Simulation summary

Calculations on a neutral B-on-Al antisite in Mg3AlB8 (P6/mmm, #191) (supercell of 48 atoms) with r²SCAN yield a mean outward relaxation of the nearest neighbours around the defect of -0.005 Å and a maximum change in position of a host atom of 0.354 Å. With r²SCAN, we obtain for Cu substituting for Mg in Mg3Pd2AuGa3 (P-62m, #189) (on 1 of 9 sublattice sites) a cell parameter a of 7.361 Å, a cell parameter along the c axis of 3.158 Å, an avg. dopant–NN distance (13 neighbors) of 2.869 Å and a change in cell volume per atom of -1.650 %. Calculations on Mn substituting for Fe in Nb2V3Fe (R-3m, #166) (on 1 of 4 sublattice sites) with MACE-MPA-0 (machine-learned potential) yield a substitution energy E_sub of -0.1 eV. Calculations on a (010)-oriented surface of TiV2WN2 (Imm2, #44) (film thickness 8.4 Å) with GGA-PBEsol yield an electron work function of 3.9 eV. With r2SCAN+rVV10, we obtain for a 2D slab of TlI-type TlBr (4L) a cleavage energy of 0.4 J/m². With DFT-LDA, we obtain for a sheet of NbFeSe2 (P21/c) (1 layer) a N(E) within ~0.2 eV of EF of 0.532 states/eV per atom, a spin polarisation near the Fermi level of -8.75 % and a largest single-site spin moment (m_max) of 1.914 Bohr magnetons. Calculations on the (110) surface of FeCo5 (P4/mmm) (10.4 Å film) with r²SCAN yield a mean distance to the closest neighbouring atom of 2.451 Å, a distance between the top and bottom atomic planes of the slab of 8.803 Å and a separation of the closest pair of atoms of 2.437 Å. With HSE, we obtain for a (110)-oriented surface of LaScPd2 (P4/mmm, #123) (film thickness 7.2 Å) (remark: doubtful: it includes the strain energy of another functional's geometry) a surface energy γ of 0.9 J/m². Experiment gives undoped RhAsS (phase not stated) a band gap of 1.2 eV. With RS-DDH, we obtain for Ir substituting for Rh in RhAsS (Pca2_1, #29) (on 1 of 8 sublattice sites) a calculated widest band gap in the vicinity of the Fermi level of 1.557 eV and a calculated highest occupied to lowest unoccupied eigenvalue gap of 1.557 eV. Calculations on a (10-10)-oriented surface of Bi2SbTe (R-3m, #166) (film thickness 5.3 Å) with GGA-PBEsol yield a calculated bandgap of 0.0 eV. With HSE, we obtain for Ta6SbAs8P3 (Cm, #8) (pair in the middle configuration) (remark: doubtful: it includes the strain energy of another functional's geometry) a defect pairing energy (negative when pairing is favourable) of -0.127 eV. Experimentally, bulk Ga0.5In0.5P (alloy, F-43m) has a band gap of 1.9 eV (298 K, direct, disordered, lattice-matched to GaAs, spectroscopic ellipsometry). Calculations on a (11-20)-oriented surface of InGaP2 (R-3m, #166) (film thickness 9.9 Å) with HISS+SOC yield a calculated bandgap of 1.4 eV. With PET-OMat-S (machine-learned potential), we obtain for IrPt2B2 (C2/m, #12) (remark: without LO-TO splitting) a highest phonon wavenumber at q = 0 (without LO–TO splitting) of 667 cm-1. Calculations on Mo substituting for Nb in Hf2NbWC4 (P-1, #2) (on 1 of 4 sublattice sites) with HSE yield a N(E) within ~0.4 eV of EF of 0.224 states/eV per atom. With r2SCAN+rVV10, we obtain for the (010) surface of Nb2W2Mo (Fmm2) (6.8 Å film) a surface energy γ of 3.3 J/m². Calculations on the (010) surface of CaAuInGa (Cmc21) (5.3 Å film) with GGA-PBEsol yield a N(E) within ~0.2 eV of EF of 0.669 states/eV per atom. Calculations on Hf6InPb (P-6m2, #187) with r²SCAN (remark: doubtful: the cell and its end members may not have kept one structure) yield a mixing enthalpy with respect to P63/mmc Hf3In and P63/mmc Hf3Pb of -7.152 meV per atom. With vdW-DF-cx, we obtain for Cd5InHg2Zn4S12 (P3m1, #156) (widely separated impurity pair) (remark: doubtful: it includes the strain energy of another functional's geometry) a defect pairing energy (negative when pairing is favourable) of 0.042 eV. With r²SCAN, we obtain for a (101)-oriented surface of La3Cr2N6 (I4/mmm, #139) (film thickness 7.5 Å) (remark: doubtful) a net spin moment of 0.3 μB per atom. Calculations on a sheet of CuO2 (R-3m) (1 layer) with DFT-LDA yield a calculated bandgap of 0.0 eV. With r²SCAN, we obtain for LaMnOTe2 (C2/m) (remark: not the ground state; doubtful: the average over energy may be far from the value at the Fermi level itself, and can even change the other way) a spin polarisation near the Fermi level of 70.26 %. With GGA-PBEsol, we obtain for a (100)-oriented surface of SrTe2 (I4/mcm, #140) (film thickness 6.9 Å) an IP of 5.1 eV. With MS-B86bl, we obtain for the (010) surface of Ba3SnCl2 (Immm) (9.9 Å film) (remark: doubtful: it includes the strain energy of another functional's geometry) a surface energy γ of 0.3 J/m². Calculations on RhPtGe (F-43m, #216) with PET-OMat-S (machine-learned potential) yield a volume of 16 Å3/atom. Calculations on a (001)-oriented slab of ScPdIn2 (~11 Å thick, indexed on the ordered crystal's axes, outermost In replaced by Sn) with HSE yield a calculated bandgap of 0.0 eV. With GGA-PBEsol, we obtain for Ir5Co (P-62m, #189) (remark: not the ground state) a N(E) within ~0.2 eV of EF of 1.292 states/eV per atom, a spin polarisation near the Fermi level of 1.27 %, a largest single-site spin moment (m_max) of 1.376 Bohr magnetons, a Hill shear modulus of 143.9 GPa, an isotropic Young's modulus in the Voigt–Reuss–Hill (VRH) scheme of 379.5 GPa and a C11 of 586.7 GPa. Calculations on a (100)-oriented slab of HfPt2Cu (thickness ≈ 8 Å, indexed as {110} in the underlying tetragonal cell) with r²SCAN yield a N(E) within ~0.2 eV of EF of 0.802 states/eV per atom. With GGA-PBEsol, we obtain for Pb substituting for Mn in Sr2Mn2O5 (Pbam) (1 in 8) (remark: not the ground state) a substitution energy E_sub of 2.6 eV. With HISS, we obtain for a (10-10)-oriented surface of Mn2Ge (P6_3/mmc, #194) (film thickness 3.6 Å) a N(E) within ~0.2 eV of EF of 0.287 states/eV per atom, a spin polarisation near the Fermi level of 39.91 % and a largest single-site spin moment (m_max) of 4.234 Bohr magnetons. With r²SCAN, we obtain for a (11-20)-oriented surface of SrLaPt2As2 (P-3m1, #164) (film thickness 8.6 Å) a surface energy γ of 1.1 J/m². Calculations on RbScTe2 (R-3m, #166) with r²SCAN yield a direction-averaged hole mass mh (harmonic mean) of 0.321 m_0. Calculations on Sc3NiZn2 (Cmmm, #65) with N12 yield a N(E) within ~0.2 eV of EF of 0.747 states/eV per atom.